Computed values

tetragonal CuAuSn in #139, (001)-oriented surface, film 19.2 angstroms in thickness / DFT-LDA / work function: 4.69 eV
hexagonal ZrN in #194, (10-10)-oriented surface, film 8.2 angstroms in thickness / GGA-PBEsol / work function: 3.44 eV; vs lab value: ZrN (Fm-3m): work function 3.9 eV
monoclinic ordered W0.5Mo0.5Si2 in #11, (010)-oriented surface, film 6.8 angstroms in thickness / GGA-PBE / work function: 4.26 eV
PbS, neutral missing Pb atom in a sheet, periodic cell with 36 atoms / r²SCAN+rVV10 / work function: 4.93 eV
δ-WN in P-6m2, (11-20) surface, 9.9 Å film / PBE+rVV10L / work function: 4.54 eV; vs lab value: WN (phase not stated): work function 5 eV (capacitor top electrode material)
hexagonal PdSe in #194, (11-20)-oriented surface, film 5.7 angstroms in thickness / GGA-PBEsol / work function: 4.97 eV
orthorhombic FeCoPd2 in #47, (110)-oriented surface, film 6.6 angstroms in thickness / r²SCAN / work function: 4.73 eV
rhombohedral FeBiSbTe4 in #160, nanosheet, 2-layer stack / optB88-vdW / work function: 4.46 eV